## calcium nickel nitride (space group P42/mmc), Pd on the Ni site, dopant: Pd, 12.5%
DFT-PBEsol results
density of states within about 0.4 eV of the Fermi energy: 0.473 states/eV per atom

## Ni4PtSc5 (space group P4/mmm), neutral Sc vacancy (site 3 of 3), 40-atom supercell
DFT (r2SCAN) results
density of states within about 0.4 eV of the Fermi energy: 0.633 states/eV per atom

## C6GeSi5Sn2 (space group R3m)
DFT (r2SCAN) results
density of states within about 0.4 eV of the Fermi energy: 0.089 states/eV per atom

## CoMo2Ti3 (space group P4/mmm), neutral Mo vacancy, 24-atom supercell
DFT (r2SCAN) results
density of states within about 0.4 eV of the Fermi energy: 0.990 states/eV per atom
spin polarization ratio near the Fermi energy: 4.36 %
total spin magnetic moment of the cell: 1.184 Bohr magnetons
largest local magnetic moment (spin contribution): 1.318 Bohr magnetons

## HgYb (space group Pm-3m), Sc on the Yb site, substitution level 1/16
DFT-PBEsol results
remark: doubtful: the average over energy may be far from the value at the Fermi level itself, and can even change the other way
density of states within about 0.4 eV of the Fermi energy: 4.988 states/eV per atom

## Al3Pd5 (space group Pbam)
r2SCAN+rVV10 results
density of states within about 0.4 eV of the Fermi energy: 0.313 states/eV per atom

## antiperovskite Co3CuN
DFT (r2SCAN) results
density of states within about 0.4 eV of the Fermi energy: 0.537 states/eV per atom
spin polarization ratio near the Fermi energy: -68.76 %
largest local magnetic moment (spin contribution): 1.647 Bohr magnetons

## Al8Hf2Ir (space group P4/mmm), neutral C interstitial, 33-atom supercell
N12 results
density of states within about 0.4 eV of the Fermi energy: 0.372 states/eV per atom

## copper monoxide (space group P42/mmc), Ge on the Cu site, substitution level 1/16
DFT-PBEsol results
density of states within about 0.4 eV of the Fermi energy: 0.580 states/eV per atom

## Ag2Ga9Mg3 (space group Immm), Li on the Ag site, dopant: Li, 25%
SG4 results
density of states within about 0.4 eV of the Fermi energy: 0.293 states/eV per atom

## GeLa2Ru2Si (space group P4mm)
optB88-vdW results
density of states within about 0.4 eV of the Fermi energy: 0.683 states/eV per atom

## BaNiPb6PtSr (space group Amm2)
SCAN results
density of states within about 0.4 eV of the Fermi energy: 0.416 states/eV per atom

## Cu5Rh4 (space group I4/mmm), neutral Cu-on-Rh antisite defect, 27-atom supercell
hybrid DFT (HSE06) results
density of states within about 0.4 eV of the Fermi energy: 0.644 states/eV per atom

## Ca2CuGa4Pt3 (space group P-4m2), Na on the Ca site, substitution level 1/8
HSEsol results
density of states within about 0.4 eV of the Fermi energy: 0.353 states/eV per atom

## Ge2Rh4Y (space group P42/mnm)
r2SCAN+SOC results
density of states within about 0.4 eV of the Fermi energy: 0.628 states/eV per atom

## C5Ti2VZr2 (space group R-3m), Si on the C site (next to 3 Ti and 3 Zr), substitution level 1/20
DFT-PBEsol results
density of states within about 0.4 eV of the Fermi energy: 0.287 states/eV per atom